According to r2SCAN+rVV10 with HSE06 band edges, Cu3Au(111) bonded to carbon(110) (diamond type) has a Schottky barrier height for electrons of 3.97 eV.
At the r2SCAN+rVV10 level, a film of OsAs2(010) on cubic cadmium sulfide (110) shows a work of separation of 0.62 J/m^2, a minimum distance across the interface d_min of 2.23 Å and an interface dipole (ID) of -0.11 eV.
At the r2SCAN meta-GGA level, the silica–V3Co interface (remark: a learned potential made the glass) shows an effective metal work function of 4.053 eV, a work function of the metal surface exposed by separating the interface of 3.962 eV and a work of separation with slabs frozen at the interface geometry of 2.339 J/m^2.
At the r2SCAN+rVV10 level, tantalum nitride (110)/molybdenum ditelluride monolayer shows an unrelaxed interfacial cleavage energy of 1.446 J/m^2, an interface distance d of 2.79 Å, a work function Φ of the contact of 4.404 eV and a ΔE_vac on adding the sheet of -0.316 eV.
At the r2SCAN with HSE06 band edges level, the zinc oxide (0001)–dimolybdenum nitride interface (remark: this method failed its lab check) shows a Schottky barrier height for electrons of 0.13 eV and a Schottky barrier height for holes of 2.37 eV.
According to r2SCAN+rVV10, Pt3Sn(111) bonded to Pt-terminated delafossite-structured PtCoO2(0001) has a work of separation of 4.69 J/m^2, a contact angle of 0 deg and an interface spacing of 2.32 Å.
According to r2SCAN+rVV10, R-3c Ga2O3(0001) on P63/mmc Ti(0001), which rearranged (remark: an idealized interface; this method failed its lab check) has an inverse interface capacitance (electronic and ionic response) of -0.1 m²/F and an excess equivalent oxide thickness Δteq with ions relaxed in the field of 0.0 Å.
At the r2SCAN+rVV10 level, a film of beryllium oxide (10-10) on SrCaSn(001) shows a work of separation of 1.03 J/m^2, a minimum distance across the interface d_min of 2.51 Å and an interface dipole (ID) of 0.25 eV.
According to r2SCAN+rVV10, a film of cubic lanthanum oxide (110) on palladium(110) (remark: this method missed its lab check) has a bulk static dielectric constant of the film material along the film normal of 16.6 and a bulk high-frequency dielectric constant of the film material along the film normal of 4.03.
At the r2SCAN+rVV10 level, tungsten(110) bonded to orthorhombic perovskite-structured strontium hafnate (001) (remark: this method failed a lab check: a work of adhesion's change between two substrates) shows a work of separation of 1.90 J/m^2, a work of adhesion (limited to the metal's work of cohesion) of 1.90 J/m^2 and a contact angle of 121 deg.
At the r2SCAN meta-GGA level, the β-Ga2O3(-201)–YZn interface shows a specific interface energy γi of -5.32 J/m^2.
According to r2SCAN+rVV10, a film of SrZnF4(001) on tetragonal zirconia(100) has a work of separation of 1.49 J/m^2, a minimum distance across the interface d_min of 2.18 Å and an interface dipole (ID) of -0.21 eV.
According to r2SCAN+rVV10, P21/c HfO2(10-1) on Fm-3m Ir(100) (remark: an idealized interface; this method failed its lab check) has an inverse interface capacitance (electronic and ionic response) of 0.4 m²/F and an excess equivalent oxide thickness Δteq with ions relaxed in the field of 0.1 Å.
According to r2SCAN+rVV10 with HSE06 band edges, a film of niobium pentoxide (111) on hexagonal cadmium sulfide (11-20) has a barrier height for holes going from Nb2O5 to CdS of -1.43 eV and a barrier height for electrons going from CdS to Nb2O5 of 0.48 eV.
At the r2SCAN meta-GGA level, the hafnium silicate–crystalline WAlN2 interface, with 4.5 O/nm² at the interface (remark: a learned potential made the glass) shows a work function of the metal surface exposed by separating the interface of 5.425 eV.
At the r2SCAN+rVV10 with HSE06 band edges level, copper(001) bonded to shcherbinaite-structured vanadium pentoxide (001) shows a Schottky barrier height for electrons of 0.49 eV.